Computed values

hcp Al / LDA / density of states N(E) averaged over approximately E$_F$ ± 0.2 eV 0.431 states/eV per atom / ⟨v$_F$⟩ 14.71 10⁵ m/s
Sc3InN4 (Cmmm) / PBEsol / calculated direct gap E$_g$,dir 0.680 eV
L12 TiNi3 (Pm-3m) / PBEsol / c$_{44}$ 131.8 GPa / Poisson's ratio ν$_H$ in the Hill approximation 0.285 / polycrystalline longitudinal sound velocity 6.567 km s⁻¹ / S-wave velocity of the polycrystalline material 3.599 km s⁻¹ / Debye temperature (elastic) 533.2 K
SiGe2N4 (Pm) / PBE / mean distance d$_{avg}$ of the 4 nearest atoms from the Si site 1.777 angstrom
Ta$_4$Ag (I4/mmm) / SevenNet-l3i5 (machine-learned potential) (remark: doubtful: it relaxed to a cell whose proportions differ from the given one's by over 8%; without LO-TO splitting) / highest-frequency Γ mode without LO–TO splitting 175 cm-1
ScPb2NbO6 (Pmm2), -1% biaxial strain in the (010) plane / PBEsol / distance from oxygen to the furthest atom in its first coordination sphere 2.203 angstrom / strain component in the direction normal to (010) 0.708 %
Sn3SiGe4 (P3m1), -1.5% biaxial strain in the (11-20) plane, other dimensions held / GFN1-xTB (tight binding) (remark: without LO-TO splitting) / highest-frequency Γ mode without LO–TO splitting 308 cm-1
NbMo$_2$TaS$_8$ (P$\bar{6}$m2) / GFN1-xTB (tight binding) (remark: doubtful: it relaxed to a cell whose proportions differ from the given one's by over 8%) / density of states N(E) averaged over approximately E$_F$ ± 0.4 eV 0.439 states/eV per atom